Calculated properties

According to PBEsol, Mg diffusion along the coincidence interface of Cu(111) with β-Si₃N₄(0001) (domain-matched at 9:1 surface unit cells, 0° twist, Si₃N₄ carrying strains of -0.3% and -0.3%) (remark: the same calculation in r2SCAN missed its lab check; an idealized interface; may depend on the cell's width) has a ΔE of the Mg interstitial or interstitialcy vs. the most stable Mg configuration there of 0.33 eV.